According to PBE, As2BaCoMn (100) (I-4m2, No. 119) (4.0 Å film) has an average nearest-neighbour interatomic distance of 2.527 Å, a geometric slab thickness excluding atomic radii of 4.595 Å and a shortest interatomic distance of 2.274 Å.
According to PBEsol, MoN2Ta (10-10) (P-3m1, No. 164) (5.0 Å film) has an average nearest-neighbour interatomic distance of 2.108 Å, a geometric slab thickness excluding atomic radii of 3.754 Å and a shortest interatomic distance of 2.095 Å.